Calculated properties

Calculations on As2 Ga3 In1 P2 (#156) with r2SCAN yield a ΔEf of -0.41 eV atom⁻¹.

Calculations on intermetallic Ti2MoPd (#123) with PET-MAD-S 1.6 (machine-learned potential) yield a ΔEf of -0.45 eV atom⁻¹.

With HSE06, we obtain for intermetallic Nb4VZn (#38) a ΔEf of 0.02 eV atom⁻¹.

With LDA, we obtain for intermetallic ScPdNiIn (#216) a ΔEf of -0.67 eV atom⁻¹.

Calculations on cesium lead zinc sulfide (Cs2PbZn2S4) (#12) with PET-OMAD-S (machine-learned potential) yield a ΔEf of -0.92 eV atom⁻¹.

Calculations on vanadium silicide (V5Si) (#65) with LDA (remark: doubtful: it includes the strain energy of another functional's geometry) yield a ΔEf of -0.25 eV atom⁻¹.

With HSE06, we obtain for YCo3NiSn (P2/m) a ΔEf of -0.37 eV atom⁻¹.

With r2SCAN, we obtain for Al4 Ga1 N2 P3 (#119) a ΔEf of -0.77 eV atom⁻¹.

Calculations on As2 Ba1 N1 (#12) with HSE06 (remark: doubtful: it includes the strain energy of another functional's geometry) yield a ΔEf of -0.28 eV atom⁻¹.

Calculations on Cd2 S3 Se3 Zn4 (#156) with r2SCAN yield a ΔEf of -0.83 eV atom⁻¹.

Calculations on C2 Mo3 N2 Ti1 (#164) with optB88-vdW (remark: doubtful: it includes the strain energy of another functional's geometry) yield a ΔEf of -0.54 eV atom⁻¹.

With BEEF-vdW, we obtain for Ba2InAl3 (Cm) (remark: doubtful: it includes the strain energy of another functional's geometry) a ΔEf of -0.28 eV atom⁻¹.